Computed values

[RPBE] cubic ZnTe (F-43m, no. 216), under [111] uniaxial tensile stress: true stress at 1% tensile strain = 0.66 GPa, true stress at 2.5% tensile strain = 1.63 GPa, true stress at 5% tensile strain = 3.08 GPa, true stress at 7.5% tensile strain = 4.27 GPa, true stress at 10% tensile strain = 5.03 GPa, true stress at 11.2% tensile strain = 5.13 GPa
[r2SCAN] orthorhombic PtSi (Pnma, no. 62), MnP structure with b < a < c, under uniaxial tensile stress in the [001] direction (remark: in r2SCAN the structure is unstable, or nearly so, even before it's strained): true stress at 1% tensile strain = 2.07 GPa, true stress at 2.5% tensile strain = 5.03 GPa, true stress at 5% tensile strain = 9.51 GPa, true stress at 7.5% tensile strain = 13.2 GPa, true stress at 10% tensile strain = 15.6 GPa, true stress at 11.2% tensile strain = 16.1 GPa
[r2SCAN] InAs (F-43m), in tension along [211], other stresses relaxed: true stress at 15% tensile strain = 9.55 GPa, true stress at 17.5% tensile strain = 10.2 GPa, true stress at 20% tensile strain = 10.5 GPa, true stress at 21.2% tensile strain = 10.4 GPa, true stress at 22.5% tensile strain = 9.99 GPa
[r2SCAN] cubic RhAl (Pm-3m, no. 221), under [111] uniaxial tensile stress: true stress at 1% tensile strain = 2.96 GPa, true stress at 2.5% tensile strain = 6.83 GPa, true stress at 5% tensile strain = 12.0 GPa, true stress at 7.5% tensile strain = 15.8 GPa, true stress at 10% tensile strain = 18.7 GPa, true stress at 12.5% tensile strain = 20.7 GPa
[PBEsol] GaSb (F-43m), in uniaxial strain normal to (100), lateral lattice held: true stress at 1.2% tensile strain = 0.96 GPa, true stress at 3% tensile strain = 2.33 GPa, true stress at 6% tensile strain = 4.44 GPa, true stress at 9% tensile strain = 6.31 GPa, true stress at 12% tensile strain = 7.92 GPa, true stress at 15% tensile strain = 9.32 GPa
[PBEsol] Ru (P63/mmc, no. 194), ordered alloy formed by replacing 1 out of every 16 Ru atoms with P, neutral Ru15P cell of symmetry Pm, in tension along [0001], other stresses relaxed (remark: the cell distorts with no load, and only one orientation of that was followed): true stress at 1% tensile strain = 4.43 GPa, true stress at 2.5% tensile strain = 10.7 GPa, true stress at 5% tensile strain = 20.4 GPa, true stress at 7.5% tensile strain = 28.4 GPa, true stress at 8.8% tensile strain = 31.3 GPa, true stress at 10% tensile strain = 33.3 GPa
[PBEsol] Y2O3 (Ia-3), bixbyite-type structure, in tension along [100], other stresses relaxed: true stress at 1% tensile strain = 1.47 GPa, true stress at 2.5% tensile strain = 3.81 GPa, true stress at 5% tensile strain = 8.02 GPa, true stress at 7.5% tensile strain = 12.5 GPa, true stress at 10% tensile strain = 17.3 GPa, true stress at 12.5% tensile strain = 22.2 GPa
[r2SCAN] hexagonal Co (P63/mmc, no. 194), constant hydrostatic P = 4 GPa, tension ∥ [0001], other σij relaxed, σ and ε referenced to the state under P alone (remark: past the first instability in PBEsol): true stress at 27.5% tensile strain = 41.5 GPa, true stress at 30% tensile strain = 42.2 GPa, true stress at 32.5% tensile strain = 42.4 GPa, true stress at 35% tensile strain = 42.1 GPa, true stress at 37.5% tensile strain = 41.6 GPa, true stress at 40% tensile strain = 40.6 GPa